Computed values

r²SCAN predicts that orthorhombic LaLuO₂Br₂ in Pmma has an atomic volume of 21.9 Å³ per atom.
r²SCAN+rVV10 gives orthorhombic PbCuBr₃ in Cmcm an atomic volume of 27.1 Å³ per atom.
r²SCAN gives tetragonal La₂ON in I4₁/amd an atomic volume of 17.8 Å³ per atom.
r²SCAN gives hexagonal AcPtIn in P6̄2m an atomic volume of 25.8 Å³ per atom.